compound	case	functional	remark	ΔE^f (q = 0, hydrostatic, ΔV/V<sub>0</sub> = -1.5%) [meV]	ΔE^f (q = 0, hydrostatic, ΔV/V<sub>0</sub> = +1.5%) [meV]	strain-induced change in formation energy of the defect in charge state 0, most favourable orientation, (001) biaxial strain of -2% [meV]	strain-induced change in formation energy of the defect in charge state 0, most favourable orientation, (001) biaxial strain of +2% [meV]	ΔE<sub>form</sub> (-1% strain, uniaxial stress ∥ [110], q = 0, most stable orientation) [meV]	ΔE<sub>form</sub> (+1% strain, uniaxial stress ∥ [110], q = 0, most stable orientation) [meV]
aluminum arsenide	Si<sub>Al</sub>–Te<sub>As</sub> complex, in its lowest form at each charge	hybrid DFT (HSE06)	not checked against measurements	52	-54	68	-80	1	-36